Calculated properties

| formula | system | functional | remark | apparent activation energy relative to the separated reactants [eV] | Ea from the adsorbed state [eV] | inhibitor-induced shift in transition-state energy (inhibited minus uninhibited surface, each at its best site) [eV] | energy change of reaction from isolated reactants to adsorbed products [eV] | reaction energy between isolated reactants and isolated products [eV] |
|---|---|---|---|---|---|---|---|---|
| a-SiO2 (4.1 OH/nm²) | reaction O-H* + HfCl4 → O-HfCl3* + HCl at a full inhibitor layer of trimethoxy(phenyl)silane (bound by SiPh(OMe)3 + H* → SiC8H11O2* + CH4O; 2.1 per nm²), less one molecule per cell,, cell footprint 1.45 nm² | HSE06-D3(BJ)//r²SCAN+rVV10 | not checked against measurements; one patch of a glass that a learned potential made; the reference layer relaxed to a lower form; the slab has a lower form | -0.69 | 0.80 | 0.04 | -1.01 | -0.67 |